First-principles data

H-Si(111) with one Si-H bond on each topmost Si atom, recoil ejection of SiH from the surface, kick 25° from the outward normal at a random open azimuth to the group SiH as a whole, which has 3 Si-Si bonds to the surface and whose Si lies 1.50 Å below the highest atom, 1.15 nm² cell at 0 K
functional: DFT-r2SCAN
remark: Bader's method divides the host's own bonds unreliably
Bader charge of the kicked Si (before the kick): 0.66 e
mean Bader charge of the Si bonded to it (before the kick): -0.03 e